Calculated properties

We ran optB88-vdW on rev-vdW-DF2 geometries on an ordered monolayer of C6H6O (R-OH → RO* + H*, R = phenyl, H* on a surface anion) on Al$_2$O$_3$(1$\bar{1}$02) (α phase, clean surface) (remark: not checked against measurements; a small difference, which magnifies errors) and found that its reaction energy per additional molecule as coverage goes from 2.74 to 4.11 nm⁻² (negative if favourable) is -2.3 eV.
We ran r2SCAN+rVV10//rev-vdW-DF2 on Ir(CH$_2$CHCH$_2$)(CO)$_3$* dissociation into Ir(CH$_2$CHCH$_2$)(CO)$_2$* and CO* on Ir(111) with 5.6 preadsorbed NH per nm² (cell cross-section 1.61 nm^2) (remark: the same calculation in rev-vdW-DF2 missed its lab check on clean surfaces' barriers; a bond is so stretched that an adsorbate may be little more than its pieces; a ligand is bound by another atom than usual; the layer rearranges into a higher form than its reference, and a lower one may exist; an adsorbed state may be short-lived; the layer has a lower arrangement that the search missed; the search may have missed a lower arrangement of the layer) and found that its barrier height from the adsorbed reactant to the transition state is 0.03 eV.
We ran a mean-field microkinetic model on RPBE//rev-vdW-DF2 (worse than guessing on published processes) on thermal ALD of RuAl on Al/Ru-terminated RuAl(110) from Ru(tmm)(CO)3, then Al(C2H5)3 (doses: 10 Pa for 2 s then 100 Pa for 10 s, with 5 s purges, tmm: trimethylenemethane) (remark: this model missed its lab check; the model has no sink for the precursor's carbon, so any that stays limits growth; no growth of RuAl, with solid C favoured; that may be false, as this functional puts deposition too far uphill) and found that its net growth per cycle (GPC) of Al at 400 °C is 0.0057 atoms/nm² and its net growth per cycle (GPC) of Ru at 400 °C is 0.00 atoms/nm².
We ran DFT-r2SCAN on a silicon–oxygen defect pair (Si$_\text{Ga}$–O$_\text{As}$) in zinc-blende GaAs (charge 0, Cs symmetry, local vibrational mode: the highest of 4, shared by the defect's O and Si) and found that its fraction of the mode's kinetic energy localized on the defect's O atom is 0.66, its fraction of the mode's kinetic energy localized on the defect's Si atom is 0.34 and its vibration angle of the defect's O atom from a ⟨110⟩ direction is 15 °.
When layered hexagonal (held flat) GaN with Mg on 8.33% of the cation sites and Sn on 8.33% of the cation sites (stress-free, one quasi-random Ga40Mg4Sn4N48 cell) is calculated with DFT-r2SCAN (remark: not checked against measurements), the ΔE vs. wurtzite (B4) is 407.8 meV per formula unit.
When Sc on Al's site next to Zr on Al's site in wurtzite AlN in P63mc (charge -1, spin 1, about Cs symmetry, nucleus: N with 3 Al at 1.87 to 1.89 Å, 1 Sc at 2.13 Å and 1 Zr at 2.71 Å, 2.71 Å from the atom with the most spin) is calculated with DFT-HSE06, the ¹⁴N principal hyperfine coupling constant (smallest in magnitude) is 0.17 MHz, the ¹⁴N principal hyperfine coupling constant (middle by magnitude) is -1.36 MHz, the A(¹⁴N) principal value (largest in magnitude) is -2.13 MHz and the core-polarization contribution to the ¹⁴N isotropic hyperfine coupling constant is -0.16 MHz.
We ran rev-vdW-DF2 on the band of the antisymmetric deformation of CH3 bonded to C (2 modes per cell) at the reacting site before the step O-Ru(EtCp)* + N2H4 → O-Ru(NHNH2)* + EtCpH (earlier: Ru(EtCp)(dmpd) binds at O-H and loses dmpd as Hdmpd; dmpd = 2,4-dimethylpentadienyl) on (101) surface of α-cristobalite SiO$_2$ with 4.9 Q³ silanols/nm² (supercell cross-section 1.6 nm²) (remark: such values missed their lab check in r2SCAN+rVV10) and found that its intensity-weighted harmonic frequency ΣI_iω_i/ΣI_i is 1454 cm⁻¹.
When gaseous Sc(OMe)2 (name: dimethoxoscandium) is calculated with binary-encounter-Bethe (BEB) theory on G0W0 levels//ωB97X-D3(BJ) (remark: not checked against measurements), the peak total electron-impact ionisation cross-section is 14.5 Å² and the electron energy E$_{max}$ at peak ionization cross section is 76 eV.
We ran DFT-r2SCAN on interstitial O paired with Ti substituting for Nb in cubic Nb in Im$\bar{3}$m (108-site supercell, pair separation 3.69 Å, 2 common host neighbors, O coordinated by 6 Nb) and found that its change in relaxation volume upon pair formation is 0.0 Å³, its largest displacement among the host lattice atoms is 0.40 Å, its partial charge on titanium from Bader analysis is 0.97 e, its shortest Ti-Nb interatomic distance is 2.85 Å, its displacement of Ti from the ideal lattice site is 0.04 Å and its partial charge on oxygen from Bader analysis is -1.38 e.
When the recoil ejection of F from the surface of amorphous InGaZnO$_4$ loaded with 1.7 nm⁻² HF, starting from the bare surface (PKA: F with 1 F–Ga bond to the surface, depth from topmost atom: 0.36 Å, direction: outward normal, cell: 1.16 nm², temperature: 0 K) is calculated with PBEsol on r2SCAN geometries (remark: not checked against measurements; a learned potential made the glass), the rigid dissociation energy for loss of neutral F (no atoms relaxed) is 5.88 eV.
We ran PBEsol ΔSCF on r2SCAN geometries on an added O atom (bonded to 6 Ti at 2.17 to 2.21 Å; 4.3 Å into the electrode from the electrode's outer plane) at O on N's site (4.3 Å into the electrode from the electrode's outer plane) in a stack of amorphous Al2O3 between TiN(001) electrodes with 5.2 more O per nm² (remark: atoms' shifts narrowly missed their lab check; one small model of the interface; the stack has a lower, rebuilt form) and found that its O 1s CEBE (zero at E$_F$, scale calibrated to one measured line) is 531.57 eV.
We ran r2SCAN ΔSCF on r2SCAN+rVV10 geometries on a C atom (in a molecule with no bond to the surface; bonded to 2 H, N and C; one of 2 alike) of intact adsorbed SiMe3(NEt2) on H-covered Ru(0001) (θ = 1 ML, fcc sites) (surface coverage 0.99 nm⁻²) (remark: not checked against measurements; at best metastable, as a reacted form is lower) and found that its core-level C 1s binding-energy shift (relative to C bonded to 2 H, N and C in gaseous SiMe3(NEt2), after adding the adsorbate-free surface's work function) is -1.32 eV, its initial-state part of the C 1s shift (relative to C bonded to 2 H, N and C in gaseous SiMe3(NEt2), after adding the adsorbate-free surface's work function) is 0.47 eV and its final-state (screening) part of the C 1s shift (relative to C bonded to 2 H, N and C in gaseous SiMe3(NEt2), after adding the adsorbate-free surface's work function) is -1.79 eV.
When an α-In2Se3-type monolayer of Ga2SSe2 (Se-Ga-S-Ga-Se from the bottom) (uniform polarization reversal at fixed lattice) is calculated with HSE06 on r2SCAN+rVV10 geometries (remark: not checked against measurements; not at this method's own saddle), the polarisation reversal barrier is 3.65 meV per 5-atom cell.
When a tantalum–aluminum defect pair (Ta$_\text{Hf}$–Al$_\text{Hf}$) in o-HfO$_2$ in Pca2$_1$ (lowest-energy structure taken separately for each charge) is calculated with DD-r2SCAN (remark: the supercell may bias an open shell's anisotropy; not checked against measurements), the min eig(P$_{ij}$), elastic dipole tensor, q = +1, E$_F$ − E$_{VBM}$ = 0 (positive for expansion) is -13.7 eV, the second-largest principal value of the elastic dipole tensor P$_{ij}$ at q = +1 with the Fermi level at the valence band edge (positive sign for expansion) is -10.1 eV and the P$_{max}$(q = +1, E$_F$ = E$_{VBM}$), largest eigenvalue of the elastic dipole tensor (positive = expansion) is -3.0 eV.
We ran DFT-HSE06 on Al on Zn's site next to interstitial H in ZnTe in F-43m (in its lowest form at each charge) (remark: not checked against measurements) and found that its ΔE^f (q = 0, hydrostatic, ΔV/V$_0$ = -1.5%) is 15 meV, its ΔE^f (q = 0, hydrostatic, ΔV/V$_0$ = +1.5%) is -18 meV, its strain-induced change in formation energy of the defect in charge state 0, most favourable orientation, (001) biaxial strain of -2% is 23 meV, its strain-induced change in formation energy of the defect in charge state 0, most favourable orientation, (001) biaxial strain of +2% is -18 meV, its E$_{form}$(ε = -1%) − E$_{form}$(ε = 0), uniaxial σ ∥ [110], q = 0, lowest-energy orientation is -1 meV and its E$_{form}$(ε = +1%) − E$_{form}$(ε = 0), uniaxial σ ∥ [110], q = 0, lowest-energy orientation is -10 meV.
We ran DD-PBE0 on HSE06 geometries on a palladium-for-tin substitution (Pd$_\text{Sn}$) in cassiterite (SnO$_2$) (charge +1, spin 1/2, about C2v symmetry, nucleus: Sn with 6 O at 2.06 to 2.13 Å, 4.84 Å from the atom with the most spin) and found that its site spin magnetisation (Voronoi-cell integration) is 0.000 electrons.
We ran rev-vdW-DF2 on the band of the antisymmetric N-H stretch of hydrogen-bonded NH2 bonded to Si (one mode per cell) at the reacting site after the step Ru(chd)(CO)3 → Ru(chd)(CO)2* + CO (chd = 1,3-cyclohexadiene) on β-Si3N4(0001) with 6.0 NH2 and 6.0 NH per nm² (1.5 nm² cell) (remark: not checked against measurements; the product may have lower forms) and found that its IR intensity per cell with the field normal to the surface is 32 km/mol.
When ZrO$_2$ (polar orthorhombic, No. 29) doped with Sr and Ta on 6.25% and 12.5% of the cation sites respectively (zero stress, single Zr$_{26}$Ta$_4$Sr$_2$O$_{64}$ SQS, homogeneous polarization switching via Pbcm, O ions crossing the cation planes) is calculated with DFT-PBEsol (remark: not checked against measurements), the polarization reversal barrier is 135.6 meV per formula unit, the ΔE(reversed − initial), same dopant site occupancy is 1.6 meV per formula unit and the spontaneous polarisation along c, taken as half the switched charge is 72.4 μC/cm2.
We ran r2SCAN+rVV10 on rescaled PBEsol geometries on the Ag impurity on the (110) surface of cubic W in Im$\bar{3}$m (referenced to substitutional Ag on a mid-terrace W site in the topmost layer, unreconstructed stepped (5 4 $\bar{1}$) with 11.6 Å terraces and step edges parallel to [1$\bar{1}$1], one Ag every 8.2 Å along the step direction) (remark: not checked against measurements) and found that its substitutional site energy at a step-edge W position is -0.54 eV, its site energy E$_{site}$ of an impurity substituting for an outermost-layer W atom at the bottom of the step is 0.95 eV, its site energy as a step-attached adatom (extra W atom referenced to the bulk) is -0.95 eV and its relative energy of the adatom-on-terrace configuration (additional W atom taken at the bulk energy per atom) is -0.56 eV.
When a lithium–lithium defect pair (Li$_\text{i}$–Li$_\text{Ga}$) in wurtzite GaN (charge +1, spin 1, about Cs symmetry, nucleus: N with 4 Ga at 1.93 to 1.95 Å, 2.98 Å from the atom with the most spin, mean of 2 alike) is calculated with DD-PBE0 on HSE06 geometries, the a$_{iso}$(¹⁴N) is 1.67 MHz, the nitrogen-14 anisotropic hyperfine parameter (A∥ − a)/2 is 1.70 MHz, the e²Qq/h (¹⁴N) is 0.41 MHz and the site spin magnetisation (Voronoi-cell integration) is 0.061 electrons.
When La on Zr's site next to La on Zr's site in monoclinic ZrO2 in P21/c (charge -1, spin 1/2, about C1 symmetry, nucleus: Zr with 7 O at 2.05 to 2.27 Å, 2.18 Å from the atom with the most spin) is calculated with DFT-HSE06 (remark: this charge is never the stable one; the isotropic part is numerically unsure by about 3 MHz; the isotropic part lacks core polarization), the smallest-magnitude principal value of the ⁹¹Zr hyperfine tensor is 10.1 MHz, the ⁹¹Zr hyperfine interaction tensor eigenvalue of second-largest magnitude is 10.5 MHz and the largest-magnitude principal value of the ⁹¹Zr hyperfine tensor is 11.5 MHz.
When polar orthorhombic (Pca21) ZrO2 with Nd on 6.25% of the cation sites and compensating vacancies on 1.56% of the O sites ((001) film at -2% biaxial strain, one quasi-random Zr30Nd2O63 cell, uniform polarization reversal with the polar and spacer layers swapping roles) is calculated with DFT-r2SCAN (remark: not checked against measurements), the polarization reversal barrier is 39.0 meV per formula unit, the ΔE(reversed − initial), same dopant site occupancy is 29.9 meV per formula unit and the spontaneous polarisation along c, taken as half the switched charge is 50.6 μC/cm2.
When a Ga atom (bonded to 5 O; 3.82 Å from the defect) at interstitial H (charge -1; as H on metal; nearest metals Ga at 1.5 Å, Ga at 2.3 Å, Ga at 2.9 Å, Ga at 3.3 Å and In at 3.4 Å) in amorphous indium gallium oxide with an atomic In:Ga ratio of 1:5 is calculated with DFT-r2SCAN (remark: such values missed their lab check; a learned potential made the glass; usually not the lowest form at this charge), the ⁷¹Ga quadrupole coupling C_Q (eQV_zz/h) is -15.9 MHz and the η$_Q$ is 0.26.
When an N atom (bonded to 2 C and Ti; one of 2 alike) of intact adsorbed Ti(NMe2)4 on clean C54 TiSi$_2$(001) surface (surface coverage 0.64 nm⁻²) is calculated with r2SCAN+rVV10 (remark: the thin slab distorts; the surface is metastable, as it has a lower form; partly dissociated, with a bond stretched by over 18%), the smallest bonded N–C distance is 1.44 Å, the length of the longest nitrogen–carbon bond is 1.45 Å, the length of the N–Ti bond is 1.96 Å and the z coordinate relative to the highest non-hydrogen atom of the slab without adsorbate is 3.4 Å.